Relaxed structures from a DFT study of MoCl4 adsorbed on Si-terminated tetragonal MoSi2(112) precovered with 5.6 I per nm²

They can include metastable forms and reference structures, such as a clean host or a free molecule. Learned potentials proposed many of the starting structures, and made any amorphous part.

A slab (Cl4I7Mo25Si60, net moment 0.8 μB), relaxed in rev-vdW-DF2 with the first 48 atoms held:
96
Lattice="12.8556 0 0 -3.222 9.6417 0 0 0 30" pbc="T T F"
Si 3.178 3.18 6
Si 9.606 3.18 6
Si -0.039 6.394 6
Si 6.389 6.394 6
Si 3.172 9.608 6
Si 9.6 9.608 6
Si 5.609 2.397 6.673
Si 12.036 2.397 6.673
Si 2.392 5.611 6.673
Si 8.82 5.611 6.673
Si -0.825 8.825 6.673
Si 5.603 8.825 6.673
Mo 1.581 1.583 7.321
Mo 8.009 1.583 7.321
Mo 4.793 4.797 7.321
Mo 11.22 4.797 7.321
Mo 1.576 8.011 7.321
Mo 8.004 8.011 7.321
Si 3.982 0.769 7.968
Si 10.41 0.769 7.968
Si 0.765 3.983 7.968
Si 7.193 3.983 7.968
Si 3.977 7.197 7.968
Si 10.404 7.197 7.968
Si 3.196 3.199 8.641
Si 9.624 3.199 8.641
Si -0.02 6.413 8.641
Si 6.407 6.413 8.641
Si 3.191 9.627 8.641
Si 9.619 9.627 8.641
Mo 5.597 2.385 9.289
Mo 12.024 2.385 9.289
Mo 2.38 5.599 9.289
Mo 8.808 5.599 9.289
Mo -0.836 8.813 9.289
Mo 5.591 8.813 9.289
Si 1.57 1.571 9.937
Si 7.997 1.571 9.937
Si 4.781 4.785 9.937
Si 11.209 4.785 9.937
Si 1.564 7.999 9.937
Si 7.992 7.999 9.937
Si 4 0.787 10.609
Si 10.428 0.787 10.609
Si 0.784 4.001 10.609
Si 7.212 4.001 10.609
Si 3.995 7.215 10.609
Si 10.423 7.215 10.609
Mo 3.201 3.191 11.247
Mo 9.605 3.208 11.257
Mo -0.026 6.413 11.296
Mo 6.413 6.401 11.296
Mo 3.2 9.618 11.283
Mo 9.606 9.611 11.266
Si 12.013 2.41 11.835
Si 5.612 2.401 11.872
Si 2.421 5.603 11.882
Si 8.746 5.65 11.862
Si -0.835 8.798 11.88
Si 5.596 8.823 11.995
Si -1.483 4.738 12.545
Si 8.046 1.613 12.633
Si 8.071 8.017 12.627
Si 1.556 1.587 12.693
Si 4.792 4.778 12.711
Si 1.569 8.029 12.723
Mo 3.955 0.787 13.101
Mo 0.835 3.996 13.141
Mo 10.487 0.842 13.164
Mo 3.962 7.165 13.168
Mo 7.201 3.936 13.271
Mo -2.406 7.264 13.251
Si 6.235 0.1 13.777
Si 3.182 3.137 13.82
Si 9.564 9.614 13.841
Si 9.533 4.8 13.927
Si -0.068 6.394 13.863
Si 6.285 6.596 13.851
Si -0.6 2.397 14.369
Si 5.452 2.429 14.511
Si 2.493 5.518 14.477
Si -0.981 9.261 14.515
Si 9.26 2.543 14.561
Si 6.744 8.768 14.819
I 4.141 8.495 15.774
I 6.806 5.127 15.894
Mo 0.49 5.443 16.052
I 10.602 6.253 16.067
Cl -0.411 2.966 16.432
Cl 2.829 4.817 16.639
Cl 1.109 7.651 16.603
I 1.779 0.186 16.935
I 5.18 1.993 16.971
I 8.998 2.385 17.05
I 7.719 8.561 17.13
Cl 0.016 5.244 18.395

A slab (Cl4I7Mo25Si60), relaxed in rev-vdW-DF2 with the first 48 atoms held:
96
Lattice="12.8556 0 0 -3.222 9.6417 0 0 0 30" pbc="T T F"
Si 3.178 3.18 6
Si 9.606 3.18 6
Si -0.039 6.394 6
Si 6.389 6.394 6
Si 3.172 9.608 6
Si 9.6 9.608 6
Si 5.609 2.397 6.673
Si 12.036 2.397 6.673
Si 2.392 5.611 6.673
Si 8.82 5.611 6.673
Si -0.825 8.825 6.673
Si 5.603 8.825 6.673
Mo 1.581 1.583 7.321
Mo 8.009 1.583 7.321
Mo 4.793 4.797 7.321
Mo 11.22 4.797 7.321
Mo 1.576 8.011 7.321
Mo 8.004 8.011 7.321
Si 3.982 0.769 7.968
Si 10.41 0.769 7.968
Si 0.765 3.983 7.968
Si 7.193 3.983 7.968
Si 3.977 7.197 7.968
Si 10.404 7.197 7.968
Si 3.196 3.199 8.641
Si 9.624 3.199 8.641
Si -0.02 6.413 8.641
Si 6.407 6.413 8.641
Si 3.191 9.627 8.641
Si 9.619 9.627 8.641
Mo 5.597 2.385 9.289
Mo 12.024 2.385 9.289
Mo 2.38 5.599 9.289
Mo 8.808 5.599 9.289
Mo -0.836 8.813 9.289
Mo 5.591 8.813 9.289
Si 1.57 1.571 9.937
Si 7.997 1.571 9.937
Si 4.781 4.785 9.937
Si 11.209 4.785 9.937
Si 1.564 7.999 9.937
Si 7.992 7.999 9.937
Si 4 0.787 10.609
Si 10.428 0.787 10.609
Si 0.784 4.001 10.609
Si 7.212 4.001 10.609
Si 3.995 7.215 10.609
Si 10.423 7.215 10.609
Mo 3.182 3.189 11.25
Mo 9.638 3.19 11.285
Mo -0.024 6.415 11.325
Mo 6.405 6.42 11.26
Mo 3.196 9.632 11.279
Mo 9.594 9.613 11.272
Si 12.053 2.353 11.905
Si 2.354 5.582 11.9
Si 8.767 5.674 11.857
Si -0.818 8.812 11.887
Si 5.63 8.841 11.873
Si 5.587 2.376 11.963
Si 8.003 1.609 12.55
Si 4.808 4.844 12.502
Si -1.553 4.885 12.515
Si 1.584 1.561 12.673
Si 1.569 7.974 12.755
Si 7.981 8.02 12.761
Mo 4.026 7.182 13.079
Mo 3.984 0.749 13.153
Mo 7.205 4.029 13.156
Mo 10.409 7.247 13.236
Mo 10.36 0.853 13.327
Mo 0.852 3.974 13.291
Si 3.289 3.12 13.786
Si 3.317 9.431 13.769
Si -3.188 9.63 13.811
Si 6.39 6.343 13.857
Si 9.377 4.905 14.053
Si -0.129 6.431 14.101
Si 11.249 3.185 14.206
Si 2.597 5.707 14.414
Si 5.724 8.577 14.511
Si -0.949 9.126 14.518
Si 8.795 2.567 14.597
Si 5.423 3.618 14.814
Cl 1.526 3.007 15.595
I 5.34 0.948 15.722
I 11.55 0.472 15.954
I 9.473 6.597 15.954
Mo 0.905 5.329 16.056
Cl -1.179 3.933 16.319
Cl 1.826 7.318 16.795
I 5.306 8.334 16.985
I 8.55 2.589 17.095
I 4.945 4.465 17.113
I -1.095 9.324 17.051
Cl 0.974 4.769 18.359

A slab (Cl4I7Mo25Si60, net moment 1.9 μB), relaxed in rev-vdW-DF2 with the first 48 atoms held:
96
Lattice="12.8556 0 0 -3.222 9.6417 0 0 0 30" pbc="T T F"
Si 3.178 3.18 6
Si 9.606 3.18 6
Si -0.039 6.394 6
Si 6.389 6.394 6
Si 3.172 9.608 6
Si 9.6 9.608 6
Si 5.609 2.397 6.673
Si 12.036 2.397 6.673
Si 2.392 5.611 6.673
Si 8.82 5.611 6.673
Si -0.825 8.825 6.673
Si 5.603 8.825 6.673
Mo 1.581 1.583 7.321
Mo 8.009 1.583 7.321
Mo 4.793 4.797 7.321
Mo 11.22 4.797 7.321
Mo 1.576 8.011 7.321
Mo 8.004 8.011 7.321
Si 3.982 0.769 7.968
Si 10.41 0.769 7.968
Si 0.765 3.983 7.968
Si 7.193 3.983 7.968
Si 3.977 7.197 7.968
Si 10.404 7.197 7.968
Si 3.196 3.199 8.641
Si 9.624 3.199 8.641
Si -0.02 6.413 8.641
Si 6.407 6.413 8.641
Si 3.191 9.627 8.641
Si 9.619 9.627 8.641
Mo 5.597 2.385 9.289
Mo 12.024 2.385 9.289
Mo 2.38 5.599 9.289
Mo 8.808 5.599 9.289
Mo -0.836 8.813 9.289
Mo 5.591 8.813 9.289
Si 1.57 1.571 9.937
Si 7.997 1.571 9.937
Si 4.781 4.785 9.937
Si 11.209 4.785 9.937
Si 1.564 7.999 9.937
Si 7.992 7.999 9.937
Si 4 0.787 10.609
Si 10.428 0.787 10.609
Si 0.784 4.001 10.609
Si 7.212 4.001 10.609
Si 3.995 7.215 10.609
Si 10.423 7.215 10.609
Mo 9.627 3.177 11.227
Mo 3.201 3.187 11.256
Mo -0.03 6.409 11.281
Mo 6.39 6.414 11.251
Mo 3.177 9.595 11.276
Mo 9.605 9.601 11.256
Si 5.631 2.393 11.879
Si 12.048 2.387 11.854
Si 2.368 5.599 11.888
Si 8.79 5.609 11.872
Si -0.854 8.856 11.86
Si 5.562 8.852 11.862
Si 4.867 4.813 12.63
Si 11.243 4.776 12.596
Si 1.705 7.929 12.618
Si 8.126 7.928 12.588
Si 1.611 1.571 12.7
Si 8.031 1.565 12.725
Mo 7.257 4.008 13.149
Mo 4.049 0.836 13.199
Mo 10.483 0.831 13.21
Mo 0.812 3.981 13.182
Mo -2.399 7.189 13.259
Mo 4.027 7.154 13.309
Si 3.277 3.098 13.781
Si 9.685 3.094 13.753
Si 9.631 9.573 13.824
Si 6.408 0.006 13.86
Si -0.165 8.239 14.09
Si 6.273 8.181 14.052
Si -0.355 2.197 14.415
Si 9.212 5.257 14.415
Si -0.355 5.935 14.365
Si 6.045 2.298 14.512
Si 2.722 5.234 14.455
Si 6.217 5.886 14.514
I 9.632 0.356 15.931
I 3.138 0.461 15.899
I 3.205 8.094 15.938
I 9.632 8.034 15.962
Mo 0.092 4.625 16.448
Cl -0.106 2.074 16.564
Cl 2.599 4.742 16.633
I 10.133 4.556 16.827
I 6.192 2.194 17.021
I 6.181 5.982 17.059
Cl 0.076 6.884 17.193
Cl 0.085 4.189 18.792

A slab (Cl4I7Mo25Si60, net moment 0.7 μB), relaxed in rev-vdW-DF2 with the first 48 atoms held:
96
Lattice="12.8556 0 0 -3.222 9.6417 0 0 0 30" pbc="T T F"
Si 3.178 3.18 6
Si 9.606 3.18 6
Si -0.039 6.394 6
Si 6.389 6.394 6
Si 3.172 9.608 6
Si 9.6 9.608 6
Si 5.609 2.397 6.673
Si 12.036 2.397 6.673
Si 2.392 5.611 6.673
Si 8.82 5.611 6.673
Si -0.825 8.825 6.673
Si 5.603 8.825 6.673
Mo 1.581 1.583 7.321
Mo 8.009 1.583 7.321
Mo 4.793 4.797 7.321
Mo 11.22 4.797 7.321
Mo 1.576 8.011 7.321
Mo 8.004 8.011 7.321
Si 3.982 0.769 7.968
Si 10.41 0.769 7.968
Si 0.765 3.983 7.968
Si 7.193 3.983 7.968
Si 3.977 7.197 7.968
Si 10.404 7.197 7.968
Si 3.196 3.199 8.641
Si 9.624 3.199 8.641
Si -0.02 6.413 8.641
Si 6.407 6.413 8.641
Si 3.191 9.627 8.641
Si 9.619 9.627 8.641
Mo 5.597 2.385 9.289
Mo 12.024 2.385 9.289
Mo 2.38 5.599 9.289
Mo 8.808 5.599 9.289
Mo -0.836 8.813 9.289
Mo 5.591 8.813 9.289
Si 1.57 1.571 9.937
Si 7.997 1.571 9.937
Si 4.781 4.785 9.937
Si 11.209 4.785 9.937
Si 1.564 7.999 9.937
Si 7.992 7.999 9.937
Si 4 0.787 10.609
Si 10.428 0.787 10.609
Si 0.784 4.001 10.609
Si 7.212 4.001 10.609
Si 3.995 7.215 10.609
Si 10.423 7.215 10.609
Mo -0.038 6.411 11.236
Mo 3.18 9.609 11.249
Mo 9.621 9.597 11.247
Mo 3.188 3.177 11.257
Mo 9.63 3.208 11.334
Mo 6.393 6.403 11.253
Si 2.324 5.622 11.841
Si 5.565 2.404 11.861
Si 12.053 2.389 11.885
Si 8.826 5.599 11.894
Si 5.624 8.816 11.865
Si -0.878 8.877 11.873
Si -1.593 4.809 12.611
Si 1.736 7.963 12.55
Si 8.05 1.571 12.681
Si 4.873 4.757 12.675
Si 8.008 7.982 12.666
Si 1.625 1.585 12.754
Mo 10.459 0.781 13.118
Mo 7.232 3.996 13.122
Mo 0.794 3.985 13.163
Mo 10.445 7.159 13.236
Mo 4.065 7.274 13.228
Mo 4.069 0.831 13.271
Si 12.797 0.03 13.804
Si 3.294 9.594 13.776
Si 6.402 6.287 13.991
Si -0.098 7.995 13.959
Si 9.544 3.029 14.075
Si 2.857 5.164 14.099
Si 6.025 2.24 14.366
Si 3.045 2.901 14.391
Si 8.801 5.634 14.391
Si -0.584 2.285 14.505
Si -0.351 5.728 14.543
Si 6 8.697 14.471
I 3.069 6.901 15.931
I 9.759 8.137 15.856
I 0.341 9.55 15.967
Mo 8.167 4.008 16.099
Cl 6.055 5.286 16.21
Cl 6.487 2.055 16.482
I -0.371 1.894 16.969
I 3.085 3.228 16.985
I -0.504 5.712 17.049
I 5.966 8.838 16.969
Cl 9.389 2.639 17.464
Cl 8.788 5.638 17.673

A slab (Cl4I7Mo25Si60, net moment 1.8 μB), relaxed in rev-vdW-DF2 with the first 48 atoms held:
96
Lattice="12.8556 0 0 -3.222 9.6417 0 0 0 30" pbc="T T F"
Si 3.178 3.18 6
Si 9.606 3.18 6
Si -0.039 6.394 6
Si 6.389 6.394 6
Si 3.172 9.608 6
Si 9.6 9.608 6
Si 5.609 2.397 6.673
Si 12.036 2.397 6.673
Si 2.392 5.611 6.673
Si 8.82 5.611 6.673
Si -0.825 8.825 6.673
Si 5.603 8.825 6.673
Mo 1.581 1.583 7.321
Mo 8.009 1.583 7.321
Mo 4.793 4.797 7.321
Mo 11.22 4.797 7.321
Mo 1.576 8.011 7.321
Mo 8.004 8.011 7.321
Si 3.982 0.769 7.968
Si 10.41 0.769 7.968
Si 0.765 3.983 7.968
Si 7.193 3.983 7.968
Si 3.977 7.197 7.968
Si 10.404 7.197 7.968
Si 3.196 3.199 8.641
Si 9.624 3.199 8.641
Si -0.02 6.413 8.641
Si 6.407 6.413 8.641
Si 3.191 9.627 8.641
Si 9.619 9.627 8.641
Mo 5.597 2.385 9.289
Mo 12.024 2.385 9.289
Mo 2.38 5.599 9.289
Mo 8.808 5.599 9.289
Mo -0.836 8.813 9.289
Mo 5.591 8.813 9.289
Si 1.57 1.571 9.937
Si 7.997 1.571 9.937
Si 4.781 4.785 9.937
Si 11.209 4.785 9.937
Si 1.564 7.999 9.937
Si 7.992 7.999 9.937
Si 4 0.787 10.609
Si 10.428 0.787 10.609
Si 0.784 4.001 10.609
Si 7.212 4.001 10.609
Si 3.995 7.215 10.609
Si 10.423 7.215 10.609
Mo 3.188 3.192 11.233
Mo 9.624 3.201 11.241
Mo -0.021 6.406 11.241
Mo 6.388 6.412 11.264
Mo 3.192 9.606 11.258
Mo 9.629 9.625 11.26
Si 5.576 2.408 11.875
Si 12.045 2.394 11.866
Si 8.842 5.616 11.857
Si 2.335 5.657 11.857
Si -0.808 8.826 11.877
Si 5.6 8.825 11.868
Si 1.616 1.601 12.648
Si 4.896 4.752 12.635
Si 8.026 1.576 12.742
Si 11.219 4.783 12.749
Si 1.562 7.989 12.776
Si 8.028 8.006 12.782
Mo 10.444 0.799 13.109
Mo 7.254 4.011 13.129
Mo 10.442 7.218 13.117
Mo 4.027 0.789 13.168
Mo 0.779 3.982 13.152
Mo 4.036 7.253 13.246
Si 9.615 3.154 13.836
Si 3.22 9.575 13.82
Si -0.038 6.3 13.872
Si 6.452 6.346 13.851
Si 9.639 9.609 13.855
Si 2.963 4.958 14.05
Si 5.908 2.237 14.413
Si 12.029 2.438 14.48
Si 2.899 2.655 14.487
Si 8.961 5.613 14.464
Si -0.628 8.669 14.474
Si 5.937 8.744 14.455
I 3.312 6.567 16.003
I 6.605 2.623 16.858
I 11.603 2.627 16.938
I 8.97 5.823 16.943
I 6.085 8.88 16.933
I 2.592 2.613 16.961
I -0.546 8.315 16.952
Cl 2.576 9.176 18.762
Mo 6.376 1.491 19.703
Cl 8.539 2.142 19.676
Cl 4.803 3.073 19.974
Cl 6.395 0.766 21.856

A slab (Cl4I7Mo25Si60, net moment 1.8 μB), relaxed in rev-vdW-DF2 with the first 48 atoms held:
96
Lattice="12.8556 0 0 -3.222 9.6417 0 0 0 30" pbc="T T F"
Si 3.178 3.18 6
Si 9.606 3.18 6
Si -0.039 6.394 6
Si 6.389 6.394 6
Si 3.172 9.608 6
Si 9.6 9.608 6
Si 5.609 2.397 6.672
Si 12.036 2.397 6.672
Si 2.392 5.611 6.672
Si 8.82 5.611 6.672
Si -0.825 8.824 6.672
Si 5.603 8.824 6.672
Mo 1.581 1.583 7.32
Mo 8.009 1.583 7.32
Mo 4.793 4.797 7.32
Mo 11.22 4.797 7.32
Mo 1.576 8.01 7.32
Mo 8.004 8.01 7.32
Si 3.982 0.769 7.968
Si 10.41 0.769 7.968
Si 0.765 3.983 7.968
Si 7.193 3.983 7.968
Si 3.977 7.197 7.968
Si 10.404 7.197 7.968
Si 3.196 3.199 8.641
Si 9.624 3.199 8.641
Si -0.02 6.413 8.641
Si 6.407 6.413 8.641
Si 3.191 9.627 8.641
Si 9.619 9.627 8.641
Mo 5.597 2.385 9.289
Mo 12.024 2.385 9.289
Mo 2.38 5.599 9.289
Mo 8.808 5.599 9.289
Mo -0.836 8.813 9.289
Mo 5.591 8.813 9.289
Si 1.57 1.571 9.937
Si 7.997 1.571 9.937
Si 4.781 4.785 9.937
Si 11.209 4.785 9.937
Si 1.564 7.999 9.937
Si 7.992 7.999 9.937
Si 4 0.787 10.609
Si 10.428 0.787 10.609
Si 0.784 4.001 10.609
Si 7.212 4.001 10.609
Si 3.995 7.215 10.609
Si 10.423 7.215 10.609
Mo 3.185 9.621 11.249
Mo 9.618 9.631 11.249
Mo 3.197 3.198 11.266
Mo 9.627 3.204 11.252
Mo -0.013 6.403 11.3
Mo 6.402 6.4 11.254
Si 5.614 2.394 11.868
Si 12.037 2.413 11.868
Si 8.826 5.61 11.861
Si -0.815 8.842 11.861
Si 5.603 8.833 11.855
Si 2.381 5.601 11.98
Si 4.856 4.768 12.596
Si 1.568 1.593 12.692
Si 8.012 1.563 12.737
Si 1.634 8.041 12.726
Si 7.975 8.002 12.736
Si 11.206 4.8 12.759
Mo 4.015 0.823 13.147
Mo 10.431 0.79 13.115
Mo 7.241 3.997 13.14
Mo 4.06 7.222 13.137
Mo 10.383 7.244 13.112
Mo 0.768 3.938 13.184
Si 9.612 3.149 13.839
Si 6.421 6.342 13.85
Si -0.185 6.728 13.816
Si 9.557 9.591 13.825
Si 3.169 3.146 13.867
Si 3.226 9.525 13.877
Si 5.896 2.218 14.448
Si 12.065 2.328 14.479
Si 8.921 5.621 14.469
Si 5.823 8.751 14.457
Si -0.961 9.117 14.462
Si 3.525 5.387 14.713
I 0.604 5.316 15.741
Cl 2.325 8.409 16.453
I 6.077 8.716 16.924
I 6.341 2.078 16.987
I 11.941 2.214 16.989
I 9.025 5.56 16.964
I -1.099 9.103 17.015
I 4.146 5.164 17.119
Mo 1.672 9.464 18.396
Cl 3.707 1.511 19.365
Cl 0.934 7.591 19.488
Cl 3.586 9.482 19.627

A slab (I7Mo24Si60), relaxed in rev-vdW-DF2 with the first 48 atoms held:
91
Lattice="12.8556 0 0 -3.222 9.6417 0 0 0 30" pbc="T T F"
Si 3.178 3.18 6
Si 9.606 3.18 6
Si -0.039 6.394 6
Si 6.389 6.394 6
Si 3.172 9.608 6
Si 9.6 9.608 6
Si 5.609 2.397 6.673
Si 12.036 2.397 6.673
Si 2.392 5.611 6.673
Si 8.82 5.611 6.673
Si -0.825 8.825 6.673
Si 5.603 8.825 6.673
Mo 1.581 1.583 7.321
Mo 8.009 1.583 7.321
Mo 4.793 4.797 7.321
Mo 11.22 4.797 7.321
Mo 1.576 8.011 7.321
Mo 8.004 8.011 7.321
Si 3.982 0.769 7.968
Si 10.41 0.769 7.968
Si 0.765 3.983 7.968
Si 7.193 3.983 7.968
Si 3.977 7.197 7.968
Si 10.404 7.197 7.968
Si 3.196 3.199 8.641
Si 9.624 3.199 8.641
Si -0.02 6.413 8.641
Si 6.407 6.413 8.641
Si 3.191 9.627 8.641
Si 9.619 9.627 8.641
Mo 5.597 2.385 9.289
Mo 12.024 2.385 9.289
Mo 2.38 5.599 9.289
Mo 8.808 5.599 9.289
Mo -0.836 8.813 9.289
Mo 5.591 8.813 9.289
Si 1.57 1.571 9.937
Si 7.997 1.571 9.937
Si 4.781 4.785 9.937
Si 11.209 4.785 9.937
Si 1.564 7.999 9.937
Si 7.992 7.999 9.937
Si 4 0.787 10.609
Si 10.428 0.787 10.609
Si 0.784 4.001 10.609
Si 7.212 4.001 10.609
Si 3.995 7.215 10.609
Si 10.423 7.215 10.609
Mo -0.022 6.41 11.244
Mo 3.192 3.198 11.264
Mo 9.605 3.213 11.279
Mo 6.415 6.398 11.322
Mo 3.195 9.623 11.271
Mo 9.606 9.6 11.284
Si -0.781 2.356 11.837
Si 2.405 5.625 11.833
Si 5.605 2.403 11.875
Si 8.75 5.632 11.888
Si -0.823 8.806 11.871
Si 5.587 8.821 11.963
Si -1.511 4.86 12.472
Si 8.013 1.586 12.577
Si 8.098 8.007 12.617
Si 4.796 4.778 12.71
Si 1.552 1.597 12.753
Si 1.533 8.017 12.799
Mo 3.96 0.795 13.097
Mo 10.444 0.838 13.151
Mo 0.793 4.019 13.169
Mo -2.377 7.204 13.231
Mo 3.959 7.179 13.173
Mo 7.236 3.928 13.323
Si 6.251 0.08 13.8
Si 3.191 3.137 13.849
Si 12.778 0.007 13.877
Si 0.01 6.457 13.854
Si 6.27 6.63 13.878
Si 9.553 4.769 14.001
Si 11.531 2.98 14.143
Si 2.443 5.534 14.293
Si 5.497 2.362 14.519
Si -0.963 9.155 14.463
Si 9.078 2.433 14.607
Si 6.891 8.751 14.8
I 6.655 5.138 15.904
I 3.945 8.421 15.877
I 10.287 6.19 16.009
I 5.187 2.085 17.019
I -0.867 9.16 16.985
I 9.158 2.463 17.122
I 7.723 8.65 17.16
